Our DFT code (r2SCAN) run on Na-doped SnO (10^19.7 cm⁻³) grown at 270 °C with an anion share of 1 finished: log10 of the holes per cm³ = 19.72
VASP (PBEsol) run on WS2, doped with 10^20.7 cm⁻³ Nb, grown at 1000 °C with anion share 0.75 finished: log10 of the holes per cm³ = 20.70, log10 of the solubility per cm³ = 20.84, supersaturation = -0.110 eV
VASP (PBEsol with hybrid band edges) run on GeSi alloy (Si content: 45%, Ga concentration: 10^17.8/cm³, growth: 600 °C in 10^−1 bar hydrogen, post-growth anneal: 300 °C) finished: log10 of the holes per cm³ = 17.71
VASP (PBEsol with hybrid band edges) run on magnesium-doped CuScO2 with a dopant concentration of 10^19.85 cm⁻³, grown at 835 °C and a hydrogen partial pressure of 10^0 bar with anion and copper shares of 1 and 0 respectively (remark: hydrogen from H2 or its compound with the anion, whichever gives it the lower chemical potential) finished: log10 of the holes per cm³ = 16.36, supersaturation = -0.289 eV
VASP (PBEsol with hybrid band edges) run on crystal of GaAs with zinc doping of 10^18.5 per cm³, thermally annealed at 400 °C following 520 °C growth at anion share 0.6 under hydrogen at 10^−1 bar finished: log10 of the holes per cm³ = 18.50, log10 of the compensating charge per cm³ = 13.76, supersaturation = -0.289 eV
VASP (PBEsol with hybrid band edges) run on BAs, doped with 10^19.65 cm⁻³ Be and 10^15.4 cm⁻³ N, grown at 900 °C with anion share 0 and 10^−1 bar of hydrogen, annealed at 700 °C finished: log10 of the holes per cm³ = 19.65, acceptor level = 0.0474 eV, log10 of the compensating charge per cm³ = 13.08, log10 of the solubility per cm³ = 17.11, supersaturation = 1.26 eV
VASP (PBEsol with hybrid band edges) run on Ge, doped with 10^17.9 cm⁻³ Ga, grown at 900 °C finished: log10 of the holes per cm³ = 17.90, supersaturation = -1.21 eV
VASP (PBEsol with hybrid band edges) run on Ta-doped MoS2 (10^20.2 cm⁻³) grown at 1100 °C with an anion share of 0 finished: log10 of the holes per cm³ = 19.10, supersaturation = -0.464 eV
HSE06 defect energies in mass action run on 3C-SiC, doped with 10^19.5 cm⁻³ Al, grown at 1800 °C with anion share 0.8 finished: log10 of the holes per cm³ = 19.35, supersaturation = -0.231 eV
Our DFT code (r2SCAN) run on As-doped CdTe (10^17.4 cm⁻³) grown at 420 °C with an anion share of 0.2 finished: log10 of the holes per cm³ = 17.32, acceptor level = 0.0518 eV, log10 of the solubility per cm³ = 18.84, supersaturation = -0.388 eV
VASP (PBEsol with hybrid band edges) run on crystal of BAs with silicon doping of 10^17.45 per cm³, thermally annealed at 600 °C following 700 °C growth at anion share 0 under hydrogen at 10^−1 bar finished: log10 of the holes per cm³ = 17.36, acceptor level = 0.0461 eV, log10 of the compensating charge per cm³ = 12.78, supersaturation = -0.327 eV
VASP (PBEsol with hybrid band edges) run on ZnTe, doped with 10^17.65 cm⁻³ P, grown at 750 °C with anion share 0.6 finished: log10 of the holes per cm³ = 17.56, acceptor level = 0.0447 eV, log10 of the compensating charge per cm³ = 13.21, supersaturation = -0.309 eV